[HSE06] chalcopyrite CdSiSb₂: computed direct gap E_g,dir = 0.852 eV